Simulation summary

Compound; Symmetry; System; Theory; Remark; Result
wurtzite gallium(III) nitride; P63mc, no. 186; Cd(Ga)-Fe(Ga) complex, charge 0, spin 2, about C1 symmetry, nucleus: Cd with 4 N at 2.16 to 2.24 Å, part of the defect, 3.2 Å from the atom with the most spin; DD-PBE0 on HSE06 geometries; -; Voronoi spin population of the atom -0.007 electrons
P on Ru's site in amorphous Ru80P20; -; mean over sites; RPBE on r2SCAN geometries; "not checked against measurements; a learned potential made the glass"; substitution energy with bulk P and bulk Ru as reference states -0.72 eV
Ti on the Si site at the Si-terminated CoSi2(111)/Si-terminated 3C-SiC(111) coincidence interface; -; interfacial solute density of one atom per 1.10 nm², 9:13 surface cells in coincidence at 13.9°, SiC side strained by 1.5% and 1.5%; r2SCAN meta-GGA; "not checked against measurements; an idealized interface, with no sites tried inside the SiC"; substitutional-solute segregation energy to the CoSi2 fracture surface from bulk CoSi2 (negative for favorable segregation) -0.42 eV
GeS2 glass; -; reaction Ge-S + H2S → Ge-SH + H-S of one molecule with one Ge-S bond, representative scissile bond of 2.21 Å, attacked Ge center 4-fold coordinated by S, departing S 2-fold by Ge with a bond angle of 98°; transition-state theory on r2SCAN+rVV10; "not checked against measurements; a learned potential made the glass; no tunnelling or back reaction"; log₁₀(k_0/s⁻¹) at 900 °C, with the zero-point term absorbed into the prefactor k_0 13.0
La-substituted rutile TiO2 (8-f.u. supercell, 2 La_Ti, 1 oxygen vacancy); -; (110) film with in-plane lattice fixed to SnO2, most favorable arrangement found, P1 symmetry, a ≤ b in the ideal rutile frame; DFT-LDA; "the same calculation in r2SCAN+rVV10 missed its lab check; the rutile cell is probably only metastable; the rutile cell is partly reconstructed; functionals disagree on how polar it is; for one orientation of the dopants; the film keeps a shear from its dopants' order; r2SCAN+rVV10 missed a lab check of how strain shifts anatase's soft mode; undoped rutile TiO2 comes out much too soft"; soft-mode share of the b-axis lattice permittivity 0.09
precursor complex in the gas-phase ligand metathesis of WH3F3 with AlH3 giving WH4F2 and AlH2F; -; spin multiplicity 1; ωB97X-D3(BJ); -; "molar entropy at 298 K and 1 bar referenced to the isolated reactants -152.7 J/(mol K); d(W–Al) of the additional bond between the reactants 2.79 Å; W-Al MBO (additional reactant–reactant bond) 0.36; d(H–Al) of the additional bond between the reactants 1.82 Å; H-Al MBO (additional reactant–reactant bond) 0.32; sum of Hirshfeld charges on the atoms of the first reactant -0.02 e"
free-standing Hf0.5Zr0.5O2 slab (parent phase: polar orthorhombic Pca21, orientation: (100), cation layers: 6); -; P_s along c, interleaved Hf and Zr atomic layers, double-sided H2O adsorption, 2 per side per 26 Å² cell; HSE06 on r2SCAN+rVV10 geometries; the same calculation in r2SCAN+rVV10 missed its lab check; surface energy per unit area (mean of both faces, relative to the crystal and free H2O at 0 K) 0.0 J/m²
Rh (rhodium metal); Fm-3m, no. 225; (001)[110] shear loading, all other σ_ij = 0; r2SCAN meta-GGA; past the first instability in r2SCAN; "minimum eigenvalue of the acoustic tensor at 14% shear strain 28.0 GPa; minimum eigenvalue of the acoustic tensor at 17.5% shear strain -0.1 GPa"
amorphous indium gallium zinc oxide with an atomic ratio of In:Ga:Zn = 10:1:1; -; "In atom (bonded to 5 O; 3.28 Å from the defect) at an O vacancy (charge +2; the missing O was bonded to 2 In and 1 Ga; nearest metals Ga at 1.3 Å, In at 2.4 Å, In at 2.5 Å, Zn at 2.9 Å and In at 3.3 Å)"; r2SCAN meta-GGA; "such values missed their lab check, which had only other elements; a learned potential made the glass; includes a lasting rearrangement of the glass"; "nuclear quadrupole interaction constant C_Q(¹¹⁵In) 245 MHz; quadrupolar asymmetry parameter η_Q 0.48"
alpha-aluminum oxide; R-3c, no. 167; K(Al) center, q = -2, K displaced from the lattice site after relaxation; r2SCAN + T-matrix; "not checked against measurements; the defect's scattering is probably a little low; a charged defect's resonance can depend on the cell's size"; lowest phonon scattering resonance frequency (sharp or broad) from phase-shift analysis 4.6 THz
clean Nb(100) surface; -; recoil ejection of Nb from the surface, one recoil event of 7.7 eV, momentum normal to the surface and toward the vacuum, outermost Nb held to the surface by 9 Nb–Nb bonds, 0.87 nm² cell at 0 K; r2SCAN molecular dynamics; -; "net upward shift of the niobium atom 142.44 fs into the trajectory 3.57 Å; net upward shift of the niobium atom 178.44 fs into the trajectory 4.03 Å; net upward shift of the niobium atom 226.44 fs into the trajectory 4.56 Å"
Si0.5Ge0.5(100)-2×1 passivated with one hydrogen atom per dimer atom; -; recoil ejection of Si from the surface, kick along the outward normal to the Si atom, which has 3 Si-Ge and 1 Si-Si bonds to the surface and lies 2.69 Å below the highest atom, 1.22 nm² cell at 0 K, one trajectory after a recoil of 11.6 eV; r2SCAN molecular dynamics; -; "magnetic moment from the spin density inside the Si's atomic spheres at a simulation time of 56.05 fs 0.01 μ_B; magnetic moment from the spin density inside the Si's atomic spheres at a simulation time of 68.57 fs 0.41 μ_B; magnetic moment from the spin density inside the Si's atomic spheres at a simulation time of 81.77 fs 0.44 μ_B; magnetic moment from the spin density inside the Si's atomic spheres at a simulation time of 99.37 fs 0.48 μ_B; magnetic moment from the spin density inside the Si's atomic spheres at a simulation time of 119.17 fs 0.51 μ_B; magnetic moment from the spin density inside the Si's atomic spheres at a simulation time of 145.57 fs 0.55 μ_B"
alpha-quartz silicon dioxide; P3221, no. 154; Hf(Si)-Sn(Si) complex, -1 charge state, S = 1/2, symmetry close to C1; HSE06 hybrid DFT; a lower, rearranged state exists; "combined contribution of all hafnium atoms to the net spin magnetisation 0.00 electrons; combined contribution of all oxygen atoms to the net spin magnetisation 0.53 electrons; combined contribution of all silicon atoms to the net spin magnetisation 0.01 electrons; combined contribution of all tin atoms to the net spin magnetisation 0.46 electrons"
hydroxylated monoclinic HfO2(-111), with 2.3 terminal OH, 2.3 bridging OH and 2.3 H2O per nm²; -; "surface O atom (bonded to 3 Hf, and to Hf of the adsorbate; 1.2 Å below the adsorbate-free surface's top heavy atom) beside intact adsorbed HfCl4, coverage 0.76 per nm²"; r2SCAN on r2SCAN+rVV10 geometries; a bond of the surface opens; "initial-state Bader charge of O (no core hole) -1.36 e; O Bader charge (core-hole state, incl. hole charge) -0.83 e"
alpha-quartz germania; -; N(O)-H(i) complex, charge +1, spin 1/2, about C1 symmetry, nucleus: N with 1 H at 1.04 Å and 2 Ge at 1.91 to 1.92 Å, part of the defect and with the most spin; HSE06 hybrid DFT; -; p-projected spin magnetization within the atom's PAW sphere 0.596 electrons
Si2Cl6* → SiCl2SiCl3* + Cl* step on Ni-terminated δ-Ni2Si (100) (indexed with b < a < c) bearing a precoverage of 22.9 Ni per square nanometre; -; surface cell area 1.05 nm²; optB88-vdW//rev-vdW-DF2; "the same calculation in rev-vdW-DF2 missed its lab check on clean surfaces' barriers; the saddle is mainly another motion than the bond's breaking"; "activation barrier relative to the adsorbed reactant 0.05 eV; transition-state energy relative to the gas-phase reactant -1.26 eV"
reaction Ir(EtCp)(cod)* → Ir(EtCp)* + cod* on Ir(111) precovered with 5.6 NH per nm²; -; 1.61 nm² cell, cod: 1,5-cyclooctadiene; RPBE//rev-vdW-DF2; "the layer has a lower arrangement that the search missed; the search may have missed a lower arrangement of the layer; the path may rise further; only an estimate, as no saddle converged; DFT didn't follow the whole path"; transition-state energy relative to the gas-phase reactant 2.82 eV
monolayer of Al2SeTe2 adopting the α-In2Se3 structure, layer sequence Te–Al–Te–Al–Se from top to bottom; -; polar structure (tetrahedral metal below), homogeneous reversal with the lattice fixed, starting from tetrahedral metal below and octahedral above, s is the all-atom path length; r2SCAN+rVV10; not checked against measurements; electrostatic potential discontinuity Δφ(s = 4.93 Å), upper vacuum minus lower 1.77 V
S_ad on Al3Ti(110) (Al termination); -; sulfur coverage of 1.4 nm⁻², most stable position; BEEF-vdW on rescaled rev-vdW-DF2 geometries; the same calculation in rev-vdW-DF2 missed its lab check on pure metals; ΔE_S = E(S*) − E(*) − [E(H2S, gas) − E(H2, gas)] -2.00 eV
reaction Si2H6* → 2 SiH3* on Ru/Si-terminated CsCl-type RuSi(110) precovered with 7.2 Cl per nm²; -; surface cell area 0.97 nm²; harmonic transition-state theory on optB88-vdW//rev-vdW-DF2; "the same calculation in rev-vdW-DF2 missed its lab check on clean surfaces' barriers; the surface itself rearranges; the layer rearranges into a higher form than its reference, and a lower one may exist; any barrier to entering the layer is left out"; log10 of the reactive sticking coefficient at 300 °C, neglecting site blocking by the layer 0.0
one Hf atom on free-standing monolayer 1H-WSe2 with two neighbouring empty Se columns; -; -; rev-vdW-DF2 on r2SCAN+rVV10 geometries; "not checked against measurements; leaving the opening costs more; at its deepest site the atom has taken the place of one W, which it pushed off"; penetration barrier through the sheet from the most stable site 1.39 eV
indium on the phosphorus site near the Al2O3/indium-terminated InP(001) interface; -; 1.1 Å into the InP from interface 2, the lower cation-terminated (001) face of InP against Al2O3, at a site bonded to 4 In; r2SCAN meta-GGA; "one site in one model; shallow levels aren't counted; includes a wider rearrangement of the stack"; "thermodynamically stable charge state for E_F at the InP valence band maximum 4 e; stable charge state for the Fermi level at the InP conduction band minimum 0.00 e"
Si dangling bond back-bonded to two Si and one O near the HfO2/Si(001) interface; -; 0.4 Å into the Si from interface 1, the upper (001) face of Si against HfO2, total charge 0, reaction: Si-F + H2O → Si-OH + HF; r2SCAN+rVV10 + transition-state theory with a kT/h prefactor; "one path at one site in one model; an end point may not be fully relaxed; more than one step, with one saddle converged; not checked against measurements"; "common logarithm of the forward rate coefficient in s⁻¹, with zero-point correction, at 125 °C 5.1; common logarithm of the forward rate coefficient in s⁻¹, with zero-point correction, at 400 °C 8.5"
Sb_i in a-SiBCN:H (8% H); -; averaged over the lowest-energy site in each cell; r2SCAN meta-GGA; "not checked against measurements; the glass is a bond-switching model; the guest binds to a flaw of the glass in some cells; inside a band"; transition level (4+/3+) above E_v -1.37 eV